Q: What does DFT (r2SCAN) give for a (001)-oriented surface of orthorhombic Nd2Ni2Sn intermetallic (space group #71) (spin-unpolarized)?
A: The E_surf is 1.07 J m⁻².

Task: estimate the DFT (r2SCAN) result for the (210) surface of PtGa (space group P213).
Answer: E_surf 1.30 J m⁻²